Formula, Symmetry, Method, Result
Ho3Ag3Mn2S8, P-4, DFT (PBE), volume per atom 25.1 Å³/atom
orthorhombic Al3P2As, "Imm2, #44", HSE06@PBE, calculated lowest direct band-gap energy E_dir 2.278 eV
cubic Sn4Ni3SrO12, "Im-3, #204", PBE+U, volume per atom 12.0 Å³/atom
ZrNbNi2, Pm, PET-OMat-S (machine-learned potential), volume per atom 15.7 Å³/atom